Task: estimate the RPBE on r2SCAN geometries result for dissolved Bi in ZrC in Fm-3m (rich limits set by the pure elements or spontaneous vacancies, ignoring other compounds) (remark: the same calculation in r2SCAN missed its lab check).
Answer: equilibrium activation energy for diffusion by the C vacancy mechanism, relative to its most stable site (Zr-rich limit) 3.08 eV and C-rich equilibrium activation enthalpy of diffusion via V_C, with its most stable site as the zero of energy 4.95 eV